With optB88-vdW//rev-vdW-DF2, we obtain for SiBr3 adsorbed on W(110) (remark: the same calculation in rev-vdW-DF2 missed its lab check; some starts fell apart, so it may be short-lived) a reaction energy to form it from the gases HBr, SiH4 and H2 of -4.69 eV.

With B2GP-PLYP-D3(BJ)//ωB97X-D3(BJ), we obtain for the gas-phase dissociative ionization e⁻ + GaH(OEt) → Ga(OEt)⁺ + H + 2 e⁻ (remark: not checked against measurements) a 0 K thermochemical limit for the reaction of 9.96 eV.

With r2SCAN+rVV10, we obtain for a vacuum-separated Hf0.5Zr0.5O2 (110) slab containing 8 cation layers and constructed from the monoclinic structure (space group P21/c) (Hf and Zr in alternate planes, with 1 × (O replaced by NH) on each face per 38 Å² cell) (remark: not checked against measurements; sensitive to the arrangement of H; the k-mesh can miss a band edge) an EEA from the bulk CB edge on the high-vacuum-level side of the film of 1.56 eV and a bulk-based EA of the surface with the lower E_vac of 1.51 eV.

With ωB97X-D3(BJ), we obtain for the reactant complex of the gas-phase abstraction TiCpCl3 + CH3 → TiCpCl2 + CH3Cl (doublet) a d(Ti–Cl) for the bond broken by the reaction of 2.21 Å, a Mayer bond order (MBO) of the Ti–Cl bond cleaved during the reaction of 1.12, a C–Cl distance (bond formed in the reaction) of 3.77 Å and a MBO(C–Cl) for the bond formed during the reaction of 0.00.

With r2SCAN+rVV10, we obtain for a surface Si atom (bonded to O and 2 Si, and to O of the adsorbate; 1.4 Å below the adsorbate-free surface's top heavy atom) beside reacted butanal (inserted into a surface Si-Si bond) on silicon (100) surface (2×1) whose dimers each carry one hydrogen atom and one OH group, with all the groups on the same side of the row (coverage 0.85 per nm²) (remark: other products may be lower) a r(Si-O) of 1.65 Å, a shortest Si–Si bond length of 2.33 Å, a largest bond length d(Si–Si) of 2.37 Å and a d(Si–O_ads) of 1.64 Å.

With LAK on r2SCAN geometries, we obtain for an O atom (bonded to 2 In and 2 Zn; 2.80 Å from the defect) at an O vacancy holding one H (charge -1; as H on metal; the missing O was bonded to 1 In and 3 Zn; nearest metals Zn at 1.6 Å, Zn at 1.8 Å, In at 2.0 Å, Zn at 2.2 Å and Zn at 3.1 Å) in amorphous mixed oxide of indium, gallium and zinc in the atomic proportions 5:1:6 (remark: such values missed their lab check; a learned potential made the glass; it may ionize in a larger cell; metals trap two of the electrons, and in HSE06 such forms are almost never as stable as charge +1) a ¹⁷O QCC (C_Q) of -2.98 MHz.

With DFT-r2SCAN, we obtain for decohesion between adjacent (110) planes in molybdenum [Im-3m] (cut between atomic planes 2.23 Å apart) a surface broken bond density Db of 57.0 per nm² and an elastic stiffness C′_33 (x′_3 along the plane normal) of 427 GPa.

Calculations on the C(CH2)CCCCHCH ring adsorbed on Ru(10-15) with rev-vdW-DF2 yield a shortest C–Ru bond length between adsorbate and surface of 2.06 Å and a longest C-C bond length in the adsorbate of 1.49 Å.

With transition-state theory on optB88-vdW//r2SCAN+rVV10, we obtain for WF6 adsorbed on a full inhibitor layer of acetic acid (bound by AcOH → C2H3O2* + ½ H2; 5.6 per nm²) on bare TiN(100) (1.78 nm² cell) (remark: not checked against measurements; its electronic state is in doubt; the adsorbed precursor is ionized, so this holds only at about one per cell; with estimated vibrations) an Arrhenius activation energy of molecular desorption at 400 °C of 0.88 eV, a log10 of the molecular desorption rate constant in s⁻¹ at 250 °C of 7.0, a log10 of the molecular desorption rate constant in s⁻¹ at 400 °C of 8.9 and a log10 of the molecular desorption rate constant in s⁻¹ at 550 °C of 10.1.

With DFT-HSE06, we obtain for a Pb_Mo center in molybdenite (molybdenum(IV) sulfide) [P63/mmc] (with the pure elements as reservoirs) (remark: a hybrid suits this metal reservoir poorly; not checked against measurements) a defect formation enthalpy with the Fermi energy at midgap of 6.71 eV, a lowest-formation-energy charge state at midgap of -1 e, a formation energy at the VBM for charge state 0 of 7.06 eV, a formation energy at the VBM for charge state -1 of 7.44 eV and a formation energy at the VBM for charge state -2 of 8.41 eV.

With PBE0-D3(BJ)//ωB97X-D3(BJ), we obtain for electron-impact ion-pair formation from gas-phase Ga(OH)3 yielding Ga(OH)2⁺ and OH⁻ (remark: not checked against measurements) a 0 K thermochemical limit for the reaction of 10.39 eV.

With TASK on r2SCAN+rVV10 geometries, we obtain for a shorted PbTiO3-based FeCAP (P4mm phase, (001) orientation) with Pt(001) electrodes (9 cation planes thick, ending in TiO2, fcc Pt strained to fit the film, abrupt single-domain model) (remark: not checked against measurements; the film is so thin that its interfaces distort its middle; a band edge is near the Fermi level in r2SCAN+rVV10, so carriers may spill into the film) an out-of-plane E-field in the film (negative if depolarizing) of -4.3 MV/cm.

With rev-vdW-DF2, we obtain for the CH3NCH2 adsorbate on the Al/Co-terminated CoAl(110) facet a ZPE change on adsorption of 0.01 eV, a total net Bader charge summed over the adsorbate atoms of -0.92 e, a ΔΦ upon adsorption (1 adsorbate per 0.91 nm²) of -0.80 eV and an ω_max of the adsorbate (harmonic) of 3000 cm⁻¹.

With r2SCAN on HSE06 geometries, we obtain for a v_Al center in sapphire (aluminium oxide) (charge -2, spin 1/2, about C1 symmetry, nucleus: Al with 6 O at 1.84 to 1.99 Å, 1.99 Å from the atom with the most spin) (remark: the isotropic part lacks core polarization) an isotropic component of the aluminum-27 hyperfine interaction of -12.0 MHz and an axial part b of the aluminum-27 hyperfine interaction (A∥ = A_iso + 2b) of 0.70 MHz.

Calculations on the ligand transfer F* + SiHCl(CH3)2 → Cl* + SiHF(CH3)2, which hands Cl to a top Hf atom (originally bonded to 5 F and 3 O) on fluorinated (-111) facet of m-HfO2 carrying 18.3 F per square nanometre (1.31 nm² cell) with HSE06-D3(BJ)//r2SCAN+rVV10 (remark: r2SCAN+rVV10 missed its lab check on barriers; a lower path may exist; includes a rearrangement after desorption; the starting site has a lower form; the surface is metastable, as it has a lower form) yield an effective barrier including desorption, defined as the largest rise from any state to a later state of 1.75 eV.

Calculations on the nearest metal to an H on metal at an O vacancy holding one H (charge +1) in amorphous mixed oxide of indium, gallium and zinc in the atomic proportions 4:2:3 with HSE06 on r2SCAN geometries (remark: such values missed their lab check; a learned potential made the glass; some sites include a lasting rearrangement of the glass) yield an upper end of the range of unsigned ⁷¹Ga quadrupole couplings C_Q at 7 such gallium sites of 28.0 MHz and a 1σ width of the distribution of ⁷¹Ga quadrupolar coupling magnitudes C_Q over 7 sites where that atom is gallium of 6.4 MHz.